Formula, Symmetry, Theory, Remark, Enthalpy of mixing ΔH_mix from the R-3m end members AuAlSe2 and AuGaSe2 [meV/atom]
Ga2AlAu3Se6, "C2/m, no. 12", DFT-HSE06, doubtful: it includes the strain energy of another functional's geometry, 1.254